Within ωB97M-V//r²SCAN+rVV10, the reaction Al* + F* + CH4(g) → Al(CH3)* + HF(g) at a top Al atom (originally bonded to 6 F) on α-AlF$_{3}$(01$\bar{1}$2), six-coordinated site (periodic surface cell, 1.92 nm² in area) (remark: not checked against measurements) is found to have a ligand uptake energy (negative = exothermic) of 2.06 eV. The reaction Hf(dmae)2* + F* + Hdmae(g) → Hf(dmae)3* + HF(g) (dmae = 2-dimethylaminoethoxide) at a top Hf atom (originally bonded to 6 F; already out on the surface, 6.3 Å from its lattice site) on F-terminated m-HfO$_{2}$($\bar{1}$11) (18.3 F nm⁻²) (on a reconstructed surface, cell area 1.31 nm²) was studied in ωB97M-V//r²SCAN+rVV10 (remark: not checked against measurements; crowded by its periodic images; includes a rearrangement of the surface; the surface has many rebuilt forms, and lower ones may exist; the surface is metastable, as it has a lower form), where its ligand uptake energy (negative = exothermic) equals 0.16 eV. Within ωB97M-V//r²SCAN+rVV10, the reaction Zr(HCOO)3* + F* + HCOOH(g) → Zr(HCOO)4* + HF(g) at a top Zr atom (originally bonded to 6 F) on β-phase ZrF$_{4}$($\bar{1}$11) (periodic surface cell, 1.80 nm² in area) (remark: not checked against measurements; a state may be metastable) is found to have a ligand uptake energy (negative = exothermic) of 0.18 eV.